{"compound": "InNiTlF6", "space_group": "P312", "system": "on the lattice of TlNiGaF6", "method": "SCAN+rVV10", "calculated VBM–CBM gap [eV]": 3.42}
{"compound": "C14H14N4O6", "space_group": "P-1", "system": "+1.2% uniaxial strain along [010]", "method": "RS-DDH", "calculated minimum vertical band gap [eV]": 5.205}
{"compound": "hcp Al", "space_group": "P63/mmc", "system": "-1.6% uniaxial strain along [0001]", "method": "DFT (r2SCAN)", "unit cell dimension c [angstrom]": 4.557, "theoretical density [g/cm3]": 2.843, "experiment": "unstrained Al (fcc, Fm-3m): density 2.7 g/cm³"}
{"compound": "antiperovskite tetramanganese nitride", "method": "hybrid DFT (HSE06)", "C44 [GPa]": 46.86, "largest single-site spin moment (m_max) [μ_B]": 4.156, "Poisson's ratio (Voigt–Reuss–Hill average)": 0.361, "longitudinal sound velocity vl (polycrystalline) [km/s]": 5.317, "transverse acoustic velocity vT in polycrystalline form [km/s]": 2.480, "ΘD (elastic) [K]": 349.4, "experiment": "ordered moment 0.9 μB (for Mn, face-centre site)"}
{"compound": "Pt2NiCo2", "space_group": "R3m", "method": "DFT (PBEsol)", "total magnetic moment per atom [μ_B/atom]": 1.01}
{"compound": "TlK2CsCl4", "space_group": "P2/m", "system": "+1.5% biaxial strain in the (010) plane", "method": "SCAN", "volume [Å3/atom]": 34.4}
{"compound": "H4MnO2Cl2", "space_group": "C2/m", "method": "DFT (r2SCAN)", "remark": "not the ground state", "total magnetic moment per atom [μ_B/atom]": 0.56}
{"compound": "Ga2AgLiSe4", "space_group": "I-4", "method": "DFT (r2SCAN)", "formation energy from the elements [eV/atom]": -0.80}
{"compound": "Sc2NiS4", "space_group": "Fd-3m", "method": "PET-OMat-S (machine-learned potential)", "remark": "not the ground state", "Hill-averaged shear modulus GH [GPa]": 17.87, "isotropic Young's modulus in the Voigt–Reuss–Hill (VRH) scheme [GPa]": 49.18, "C11 [GPa]": 88.32, "C12 [GPa]": 55.26, "C44 [GPa]": 18.82, "Poisson's ratio (Voigt–Reuss–Hill average)": 0.376}
{"compound": "Lu4NO3", "space_group": "Pm-3m", "method": "DFT (r2SCAN)", "bulk modulus B0 [GPa]": 170}
{"compound": "2H-cuprous aluminate", "system": "+1.5% biaxial strain in the (10-10) plane", "method": "DFT (PBEsol)", "electron band mass [mₑ]": 0.64}
{"compound": "Zn2Cd3MgSe6", "space_group": "Cm", "system": "-1% biaxial strain in the (001) plane", "method": "PET-OMat-S (machine-learned potential)", "E_strained − E_unstrained [meV per atom]": 1.210, "average in-plane stress (tensile positive) [GPa]": -0.708}
{"compound": "Co2Ca2SiN", "space_group": "Immm", "method": "MACE-MPA-0 (machine-learned potential)", "Hill-averaged shear modulus GH [GPa]": 26.98, "isotropic Young's modulus in the Voigt–Reuss–Hill (VRH) scheme [GPa]": 72.17, "Poisson's ratio (Voigt–Reuss–Hill average)": 0.337, "longitudinal sound velocity vl (polycrystalline) [km/s]": 5.186, "transverse acoustic velocity vT in polycrystalline form [km/s]": 2.570, "ΘD (elastic) [K]": 338.9}
{"compound": "MnNbAs", "space_group": "P-62m", "method": "DFT (PBEsol)", "remark": "not the ground state; doubtful: the cell's symmetry or starting geometry may have kept it from a lower structure", "Hill-averaged shear modulus GH [GPa]": 91.57, "isotropic Young's modulus in the Voigt–Reuss–Hill (VRH) scheme [GPa]": 239.9, "C11 [GPa]": 308.7, "C12 [GPa]": 138.5, "C13 [GPa]": 176.1, "C33 [GPa]": 294.7}
{"compound": "CoI2 (cobalt iodide)", "system": "atomically thin sheet", "method": "hybrid DFT (HSE06)", "remark": "doubtful: this k-mesh is coarse for a metal", "valence band maximum below the vacuum level [eV]": 6.56}
{"compound": "Sn2FeSrGe", "space_group": "I4mm", "method": "r²SCAN+rVV10", "total magnetic moment per atom [μ_B/atom]": 0.35}
{"compound": "β-cristobalite silica", "space_group": "I-42d", "system": "+1.2% biaxial strain in the (100) plane", "method": "DFT (r2SCAN)", "remark": "doubtful: two programs disagree under PBEsol", "direction-averaged hole mass mh (harmonic mean) [mₑ]": 2.831}
{"compound": "K4NaLiB2P4", "space_group": "Cm", "method": "r²SCANh", "E_onset (α = 10 μm⁻¹) [eV]": 3.125, "spectral reflectance at 589 nm [%]": 16.88, "optical constant n at 589 nm": 2.395, "optical extinction coefficient at a wavelength of 589 nm": 0.000, "optical constant n at 193 nm": 1.819, "optical extinction coefficient at a wavelength of 193 nm": 1.175}
{"compound": "Nb11Ti", "space_group": "Immm", "method": "MACE-MPA-0 (machine-learned potential)", "remark": "without LO-TO splitting", "ω_max(Γ) [1/cm]": 203}
{"compound": "Ni4Co3", "space_group": "I4/mmm", "system": "at 6 GPa", "method": "MS-B86bl", "total magnetic moment per atom [μ_B/atom]": 1.13}
{"compound": "Nb3Sb", "space_group": "Pm-3n", "system": "-1% uniaxial strain along [001]", "method": "DFT (r2SCAN)", "density of states within about 0.2 eV of the Fermi energy [states/eV per atom]": 0.496, "E_strained − E_unstrained [meV per atom]": 1.857, "uniaxial stress σ (positive in tension) [GPa]": -3.027}
{"compound": "Ti4InC2O", "space_group": "P-6m2", "method": "AM05", "volume [Å3/atom]": 12.2}
{"compound": "CsKTeSe", "space_group": "P3m1", "system": "+1.2% uniaxial strain along [11-20]", "method": "DFT (PBEsol)", "E_strained − E_unstrained [meV per atom]": 0.254, "uniaxial stress σ (positive in tension) [GPa]": 0.181}
{"compound": "BiTaO4 (bismuth tantalate)", "space_group": "P-4m2", "method": "DFT (r2SCAN)", "electron band mass [mₑ]": 0.87}